- magnesium germanium arsenide (I-42d), carriers: electrons: HSE06 with spin-orbit coupling where it matters, at 300 K n-type DOS effective mass m_d* at the HSE06 level 0.11 m_e